First-principles data

crystal & space group & system & theory & remark & result \\
\hline
β-Si$_{3}$N$_{4}$(0001) with NH$_{2}$ and NH coverages of 6.0 and 6.0 nm⁻² & - & band of the antisymmetric N-H stretch of weakly hydrogen-bonded NH2 bonded to Hf and Si (the higher in wavenumber of 2 such; one mode per cell) at the reacting site after the step N-H* + N-Hf(NH2)3* → (N)2Hf(NH2)2* + NH3 (earlier: HfCl4 binds at N-H and loses Cl as HCl, then NH3 replaces the grafted group's Cl with NH2, releasing HCl (three times)), cell covering 1.5 square nanometres & rev-vdW-DF2 & the product may have lower forms & mean bond length ⟨r⟩ of the stretching bonds 1.023 Å \\
Si,Ce-codoped polar orthorhombic ZrO$_{2}$ (Pca2₁) with 3.12% Si and 3.12% Ce on the cation sites & - & σ = 0, Zr$_{30}$SiCeO$_{64}$ SQS (one configuration), monodomain, direction 1 = longest axis, direction 3 = +P defined from the fluorite structure & DFT (LDA) & not checked against measurements & C11 365 GPa; C22 384 GPa; C33 373 GPa; C23 137 GPa; C13 125 GPa; C12 152 GPa \\
sapphire (aluminum(III) oxide) & - & complex formed by a substitutional C impurity at the O site and a substitutional Zr impurity at the Al site, charge 0, spin 1/2, about C1 symmetry, nucleus: Al with 6 O at 1.85 to 1.98 Å, 4.56 Å from the atom with the most spin & hybrid DFT (HSE06) & the isotropic part lacks core polarization & ²⁷Al Fermi contact coupling A$_{iso}$ 6.76 MHz; ²⁷Al dipolar hyperfine coupling b (A$_{∥}$ = a$_{iso}$ + 2b) 0.83 MHz \\
interstitial Si near the interface of SiO2 on Si3N4 & - & 2.3 Å into the amorphous Si3N4 from interface 1, bonded to 2 N at charge +2, bonded to 1 N + 3 Si at charge -2 & TASK & one site in one model; its rebonding leaves an atom further out short of a bond; not converged with the cell's size; the same calculation in HSE06 missed its lab check & effective correlation energy U_eff at charge state +1 1.80 eV \\
polar Pca2₁ phase of HfO$_{2}$ with 6.25 cat.% In and compensating vacancies on 1.56% of O sites & - & Hf$_{30}$In$_{2}$O$_{63}$ SQS (one configuration), (001) film strained biaxially by 0%, collective polarization reversal, o-t-o path & HSE06 on r2SCAN+rVV10 geometries & not checked against measurements & ΔE$_{sw}$ (switching barrier) 65.3 meV per formula unit \\
hydroxylated (101) surface of α-cristobalite SiO$_{2}$, 4.9 OH nm⁻², all single silanols & - & reaction O-H* + V(NEtMe)4 → O-V(NEtMe)3* + HNEtMe (first ligand exchange), cell cross-section 1.63 nm² parallel to the surface & ωB97M-V//r2SCAN+rVV10 & not checked against measurements & adsorption energy before reaction (negative if bound) -1.04 eV; energy of reaction from isolated reactants to isolated products, at the best site identified -1.47 eV \\
bare (110) face of rutile TiO$_{2}$ & - & reaction NH3 → NH2* + H* (dissociative adsorption), cell cross-section 1.15 nm² parallel to the surface & rev-vdW-DF2//r2SCAN+rVV10 & not checked against measurements; sensitive to the slab's thickness & adsorption energy before reaction (negative if bound) -1.28 eV; energy change on going from the separated reactants to the product -0.54 eV \\
α-quartz germanium(IV) oxide & P3$_{1}$21 & complex formed by a substitutional Al impurity at the Ge site and a substitutional Y impurity at the Ge site, -1 charge state, S = 1/2, symmetry close to C1 & r2SCAN on HSE06 geometries & - & total aluminum spin population -0.01 electrons; total germanium spin population 0.00 electrons; total oxygen spin population 1.02 electrons; total yttrium spin population 0.00 electrons \\